At the r2SCAN+rVV10 level, ZrCp(NMe2)3 adsorbed on bare bixbyite In2O3(111) (non-dissociative adsorption, θ = 0.56 nm⁻²) shows a shortest N_ads–In_surf bond distance of 2.31 Å, a shortest Zr_ads–O_surf bond distance of 2.23 Å, a largest Δr(Zr–N) upon adsorption of 0.231 Å, a largest Δr(Zr–C) upon adsorption of 0.095 Å and a largest Δr(C–N) upon adsorption of 0.023 Å.